Computed values

formula & space group & functional & result \\
\hline
GeIrO4 & R-3m, #166 & DFT-r2SCAN & formation enthalpy -1.1 eV atom⁻¹ \\
TiV4W3 & P-4m2, #115 & DFT-r2SCAN & largest atomic magnetic moment 0.95 Bohr magnetons; saturation magnetisation μ_0M_s 0.25 T; spin polarization ratio at the Fermi energy (absolute value) 33 % \\